## γ-LiAlO$_{2}$
DFT-PBE results
magnetic moment per atom: 0.00 Bohr magnetons per atom

## YInCl$_{4}$ (P2/c)
r2SCAN+rVV10 results
magnetic moment per atom: 0.00 Bohr magnetons per atom

## LiLaReO$_{5}$ (C2/c)
DFT-r2SCAN results
magnetic moment per atom: 0.00 Bohr magnetons per atom

## LiMgF3 (R-3)
DFT-r2SCAN results
magnetic moment per atom: 0.00 Bohr magnetons per atom